Simulation summary

Calculations on an O atom (bonded to 1 In, 1 Ga and 1 Zn at 1.85 to 2.22 Å) in amorphous InGaZnO4 (cooled at 3 K/ps) (defect-free, quenched sample 5) with r2SCAN (remark: such values missed their lab check; a learned potential made the glass) yield a nuclear quadrupole coupling constant C_Q of ¹⁷O of 3.71 MHz and a η_Q of 0.40.
Calculations on a freestanding (011)-oriented HfO2 thin film 8 cation layers thick, cut from the ferroelectric orthorhombic Pca2_1 phase (P ∥ c, 2 H2O(ads) per face, 37 Å² cell) with r²SCAN+rVV10 (remark: not checked against measurements) yield a mean distance from OH to its 2 neighboring cations at the surface with negative polarization charge of 2.17 Å, a mean atoms-in-molecules (AIM) charge of OH shared by 2 cations on the negatively poled face of -0.71 e, an average cation–H2O bond length for 1-fold coordinated H2O on the negative polar surface of 2.23 Å and an average net Bader charge of 1-fold cation-coordinated H2O at the negative polar surface of 0.03 e.
Calculations on Pt on Rh's site at the coherent twin boundary on (111) in rhodium (Rh) in Fm-3m with r2SCAN (remark: this method missed its lab check) yield a Δγ per 1% of sites (dilute random solution estimate) of 2.2 mJ/m².
Calculations on tantalum hemicarbide (Ta2C) in P-3m1 with r2SCAN yield a mean Bader charge on tantalum of 1.00 e and a mean Bader charge on carbon of -2.01 e.
With RPBE on r²SCAN+rVV10 geometries, we obtain for an MFM capacitor at V = 0 (film: Pca21 Hf0.5Zr0.5O2 (001), both electrodes: Mo (110)) (8 cation planes thick, ordered alloy, bcc Mo strained to fit the film, abrupt single-domain model, polarization counted from cubic fluorite, with 1/2 O removed and 1/2 F added for each outermost cation at its top interface) (remark: not checked against measurements) a change in mean electron barrier of both interfaces on polarization reversal (P_up − P_down) of 0.09 eV and a ΔE (P_up state minus P_down state) of -0.11 J/m².
With harmonic transition-state theory on r²SCAN+rVV10//rev-vdW-DF2, we obtain for the reaction CH2C(CH2)O* → CH2C(CH)O* + H* on Ru(10-15) (remark: the same calculation in rev-vdW-DF2 missed its lab check on barriers) a decadic logarithm of the forward rate coefficient in s⁻¹ at 200 °C of 8.5, a decadic logarithm of the forward rate coefficient in s⁻¹ at 300 °C of 9.3, a decadic logarithm of the forward rate coefficient in s⁻¹ at 400 °C of 9.8 and a 300 °C reverse rate constant per site at unit coverages, log10(k/s⁻¹) of 5.2.
Calculations on the gas-phase reaction As(hmds)3 → As(hmds)2 + hmds (hmds: bis(trimethylsilyl)amido) with r²SCAN-D4//PBE0-D3(BJ) (remark: not checked against measurements) yield a BDE_298 of 208.9 kJ/mol.
Calculations on the aqueous cleavage of the Si-O bond of Si(OH)3-OAs(OH)2 (a cluster model of arsenic-doped oxide) by F⁻ (explicit solvation by 3 further H2O, 1 mol dm⁻³ etchant, by an associative mechanism) with ωB97M-V/C-PCM//B3LYP-D4 (remark: this method missed its lab check) yield a Δ‡G at 25 °C (greatest increase from the reactants or any preceding local minimum) of 36.0 kJ/mol and a per-bond log10 TST rate (rate in s⁻¹) for 1 M etchant at T = 25 °C of 6.5.